First-principles data

Formula	Symmetry	Case	Functional	Volume [Å^3/atom]
cubic MgTi2O4	Fd-3m	+1% biaxial strain in the (110) plane	PET-OMat-S (machine-learned potential)	11